Calculated properties

Compound  Case  Theory  Remark  net growth per cycle (GPC) of Rh at 200 °C [atoms/nm²]  net growth per cycle (GPC) of Rh at 300 °C [atoms/nm²]  net growth per cycle (GPC) of Rh at 400 °C [atoms/nm²]
thermal ALD of rhodium on Rh(100) with (acetylacetonato)(1,5-cyclooctadiene)rhodium, O<sub>2</sub> and H<sub>2</sub> pulsed in that order  doses: 10 Pa for 2 s then 100 Pa for 10 s then 100 Pa for 10 s, with 5 s purges, acac: acetylacetonate, cod: 1,5-cyclooctadiene  a mean-field microkinetic model on optB88-vdW//rev-vdW-DF2 (worse than guessing on published processes)  this model missed its lab check; the model has no sink for the precursor's carbon, so any that stays limits growth; saturation is unsure, as dense layers rebuild the surface; self-limited growth  1.5  1.4  1.2